DFT results

Crystal; Space group; Case; Functional; m_e* [m0]
Ga2B2N3As; Pmm2; at 6 GPa; GLLB-SC; 0.53
ordered MoS1.5Se0.5; -; free-standing 2D crystal; GFN1-xTB (tight binding); 0.55
MgS; P63mc; -; DFT (PBEsol); 0.25
ordered ZnSn0.5Si0.5O3; R3; -1.2% (0001) biaxial strain; mBJ; 0.37
AgSbTi2O6; R3; -2.25% biaxial strain in the (0001) plane, other dimensions held; DFT (PBE); 1.27
LiCs2SbBr6; Amm2; -; DFT (PBE); 0.15
cubic antiperovskite Na3OCl; -; -; DFT (LDA); 0.35
ordered Ga0.5Al0.5P0.75As0.25; Cm; +1.5% [001] uniaxial strain, lateral dimensions fixed; DFT (PBE); 0.13